First-principles data

* reconstructed, initially unterminated m-HfO2(001) with 2 F substituting for each O (0.9 per nm²), recoil ejection of HfF from the surface, whole HfF group kicked away from the surface along its normal, ligands shared with neighbours included, 5 Hf-O and 1 F-Hf surface bonds, Hf 1.20 Å below the topmost atom, 1.06 nm² slab cell at 0 K: r2SCAN+rVV10 on r2SCAN geometries (remark: not checked against measurements) energy to remove a neutral HfF fragment to infinity without any relaxation 22.77 eV
* adsorbate-free GaAs(110), recoil ejection of Ga from the surface, outward normal impulse on the gallium atom, bound to the surface via 3 arsenic neighbors and recessed 0.66 Å from the highest atom, 1.35 nm² simulation cell at 0 K: r2SCAN meta-GGA (remark: not checked against measurements) unrelaxed removal energy of neutral Ga (all atoms fixed) 5.77 eV